First-principles data

compound & space group & case & functional & remark & ΔE$_{sub}$ [eV] \\
\hline
rhombohedral Hg$_3$Al$_2$S$_6$ (mercury aluminum sulfide) & R3, no. 146 & Al-site Mg ($\mathrm{Mg_{Al}}$) (site 1 of 2), 1 in 6 & GGA-PBEsol & - & 0.62 \\
trigonal ordered SnS$_{0.5}$Se$_{1.5}$ & P3m1, no. 156 & S-site Bi ($\mathrm{Bi_{S}}$), 1 in 4 & DFT-LDA & doubtful: it includes the strain energy of another functional's geometry & 1.19 \\